HSE06 run on monoclinic hafnium(IV) oxide [P2₁/c, No. 14], oxygen vacancy next to a hafnium vacancy, charge -3, spin 1/2, on the O site with 3 Hf at a mean 2.08 Å, about C1 symmetry, nucleus: Hf with 6 O at 2.03 to 2.23 Å, with the most spin (remark: hardly checked against measurements for such a metal; the orbital term is left out, and may be large; the isotropic part lacks core polarization) finished: isotropic ¹⁷⁷Hf hyperfine coupling a = 257 MHz, axial ¹⁷⁷Hf hyperfine coupling b (A∥ = a + 2b) = 15.0 MHz